HSE06 run on c-boron nitride, Pt_{i} defect finished: shortest Pt–N bond length, q = +2 = 1.90 angstrom
DD-RSH-CAM run on Al3N4Y (Cm), Pt_{Al} defect, ordered alloy, Wyckoff position 2a, coordinated by 4 N at an average distance of 1.95 Å finished: shortest Pt–N bond length, q = +3 = 1.80 angstrom, displacement of Pt from the lattice site in charge state +3 = 0.60 angstrom, shortest Pt–N bond length, q = +2 = 1.91 angstrom, displacement of Pt from the lattice site in charge state +2 = 0.77 angstrom, shortest Pt–N bond length, q = 0 = 1.98 angstrom, displacement of Pt from the lattice site in charge state 0 = 0.27 angstrom